Simulation summary

According to PBEsol, a Ge_{Bi} center in sodium bismuthide (P3̄c1) (1 in 6) has a net spin moment of the cell of 0.930 μB.

At the B3LYP level, an As_{P} center in Ag₂CuPS₄ (I4̄) (1 in 4) shows a calculated widest gap near the Fermi level of 2.225 eV and a calculated gap between filled and empty levels of 2.225 eV.